{"formula": "Ba2GaMoO6", "sg": "I4/mmm, tetragonal", "xc": "r2SCAN+U", "n-type DOS effective mass [m₀]": 3.3, "effective density of states in the conduction band at 300 K [cm^-3]": 1.5e+20, "energy offset of the next same-spin conduction band [eV]": 0.18, "hole effective mass mh* [m₀]": 3.9, "hole density-of-states effective mass [m₀]": 3.4, "300 K effective density of valence-band states NV [cm^-3]": 1.6e+20}
{"formula": "Na2BaPuCl8", "sg": "P2/m", "xc": "r2SCAN+rVV10", "n-type DOS effective mass [m₀]": 6.1, "effective density of states in the conduction band at 300 K [cm^-3]": 3.8e+20, "energy offset of the next same-spin conduction band [eV]": 0.16, "opposite-spin CB edge relative to the overall CB minimum [eV]": 1.12, "hole effective mass mh* [m₀]": 1.3, "hole density-of-states effective mass [m₀]": 3.5}
{"formula": "monoclinic zinc metasilicate pyroxene", "xc": "r2SCAN meta-GGA", "n-type DOS effective mass [m₀]": 0.43, "effective density of states in the conduction band at 300 K [cm^-3]": 7e+18, "ΔE to next CB [eV]": 2.71, "hole effective mass mh* [m₀]": 4.1, "hole density-of-states effective mass [m₀]": 4.5, "300 K effective density of valence-band states NV [cm^-3]": 2.4e+20}
{"formula": "RbKSr2Bi2", "sg": "P4mm, tetragonal", "xc": "r2SCAN+rVV10", "n-type DOS effective mass [m₀]": 0.19, "effective density of states in the conduction band at 300 K [cm^-3]": 2.2e+18, "ΔE to next CB [eV]": 1.25, "hole effective mass mh* [m₀]": 4.1, "hole density-of-states effective mass [m₀]": 4.1, "300 K effective density of valence-band states NV [cm^-3]": 2.1e+20}